Calculated properties

* BaPdSi3 (space group I4mm): GGA-PBE formation energy from the elements -0.50 eV per atom
* AcNiGe2 (space group Cmcm): r²SCAN formation energy from the elements -0.67 eV per atom
* BaNbAsO5 (space group Pnma): r²SCAN formation energy from the elements -2.57 eV per atom
* YPdTe (space group F-43m): r2SCAN+rVV10 formation energy from the elements -1.01 eV per atom
* ordered CaTe0.5S0.5 (space group R-3m): r²SCAN formation energy from the elements -2.14 eV per atom
* Hf2NS2 (space group R-3m): r²SCAN formation energy from the elements -1.74 eV per atom
* SrMgSi (space group Pnma): r²SCAN formation energy from the elements -0.47 eV per atom
* NaY3C (space group P-3m1): r2SCAN+rVV10 formation energy from the elements -0.22 eV per atom
* B2 TiZn: r2SCAN+rVV10 formation energy from the elements -0.23 eV per atom
* Ni12Sn3Te2 (space group I4mm): r²SCAN formation energy from the elements -0.14 eV per atom
* CsYSe2 (space group P63/mmc): r2SCAN+rVV10 formation energy from the elements -2.05 eV per atom
* Mg2NbN3 (space group Immm): r²SCAN formation energy from the elements -1.20 eV per atom
* Ag2Au3S5 (space group C2/m): r²SCAN formation energy from the elements -0.12 eV per atom
* Li2Be3SiN4 (space group P-3m1): r²SCAN formation energy from the elements -1.19 eV per atom
* Ba2GeS4 (space group P21/m): r2SCAN+rVV10 formation energy from the elements -1.74 eV per atom
* ZnZrTa2O8 (space group P2): r²SCAN formation energy from the elements -3.02 eV per atom